DFT results

monoclinic HfO2 (P21/c), Ba on Hf's site next to Zr on Hf's site, charge -2, atom: Ba with 7 O at 2.36 to 2.61 Å, part of the defect / r²SCAN ΔSCF (remark: such values missed their lab check, which had only other elements) / Ba 3d core-level binding energy shift relative to substitutional Ba on the Hf site in charge state -2 0.04 eV / initial-state term of ΔEB(Ba 3d) (reference: Ba on the Hf site, defect charge -2) 0.05 eV / final-state component of the Ba 3d CLS (vs. Ba_Hf with q = -2) -0.01 eV